DFT results

When MoCl5 adsorbed on hydroxylated rutile SnO2(110), with 4.7 terminal OH and 4.7 bridging OH per nm² (1.29 nm² cell) is calculated with r2SCAN+rVV10 (remark: includes a surface proton's move; sensitive to the slab's thickness), the shortest distance from the molecule's Mo to the surface's O is 1.79 Å, the shortest distance from the molecule's Cl to the surface's H is 1.93 Å, the elongation of the molecule's most stretched Mo-Cl bond on adsorption is 10 % and the net Bader charge of the adsorbed molecule is -0.47 e.